First-principles data

harmonic transition-state theory on optB88-vdW//rev-vdW-DF2 run on surface dissociation step CO2* + * → CO* + O* on Al/Rh-terminated RhAl(110) (remark: the same calculation in rev-vdW-DF2 missed its lab check on barriers) finished: log10 of the forward rate constant in s⁻¹ at 200 °C = 9.4, log10 of the forward rate constant in s⁻¹ at 300 °C = 10.1, log10 of the forward rate constant in s⁻¹ at 400 °C = 10.7, log10 of the site-normalized backward rate constant in s⁻¹ at unit coverages, 300 °C = -1.7, log10 of the reaction probability per gas-surface collision at 300 °C = -1.5
harmonic transition-state theory on r2SCAN+rVV10//rev-vdW-DF2 run on N loss from CH3N* to give CH3* and N* on the Si-terminated (10-11) facet of hexagonal-phase MoSi2 (remark: the same calculation in rev-vdW-DF2 missed its lab check on barriers) finished: log10 of the forward rate constant in s⁻¹ at 200 °C = -10.2, log10 of the forward rate constant in s⁻¹ at 300 °C = -6.0, log10 of the forward rate constant in s⁻¹ at 400 °C = -3.0, log10 of the site-normalized backward rate constant in s⁻¹ at unit coverages, 300 °C = -6.4